Computed values

* Sr2LaN2 (R-3m): rev-vdW-DF2 interlayer sliding barrier 0.62 meV/Å^2, sliding barrier ΔE_slide (larger value if there are two inequivalent gaps) 0.62 meV/Å^2
* MnRh5Zn6 (Immm): r2SCAN meta-GGA average volume per atom 13.5 Å^3/atom
* TiOsGe (110) (Ima2): RPA, on RPBE's structures CO adsorption energy E_ads calculated within the random-phase approximation (RPA) -2.48 eV
* ZnAlAsSe (11-20) (R3m): RPBE energy of carbon adsorption with the revised Perdew–Burke–Ernzerhof (RPBE) functional 3.84 eV
* orthorhombic barium metaplumbate: HSE06 hybrid DFT computed Eg^dir 0.50 eV, computed band-gap energy (incl. SOC) 0.48 eV
* ZnAl2GeN4 (Pmn21): r2SCAN+rVV10 K0 202 GPa
* Sr2RuNbO6 (P4/mbm): r2SCAN meta-GGA ρ 6.13 g/cm3, decomposition energy (negative if stable) 33 meV atom⁻¹, cohesive energy 6.00 eV atom⁻¹, Fermi-level density of states 0.18 per eV per atom
* Mg4NiPb (Immm): r2SCAN meta-GGA enthalpy of formation -0.12 eV atom⁻¹